1. InGaZnO$_4$ (amorphous, quench rate = 270 K/ps), O atom (neighbours Ga at 1.86 Å (which has 5 O), Zn at 1.94 Å (4 O), In at 2.13 Å (5 O); 2.62 Å from the defect) at an O vacancy (charge 0; the missing O was bonded to 2 Ga and 1 Zn; nearest metals Zn at 1.6 Å, Ga at 1.8 Å, Ga at 1.8 Å, Zn at 3.2 Å and In at 3.4 Å): LAK on r2SCAN geometries (remark: such values missed their lab check; a learned potential made the glass) ¹⁷O quadrupolar coupling constant C_Q -3.34 MHz, quadrupole asymmetry parameter η 0.78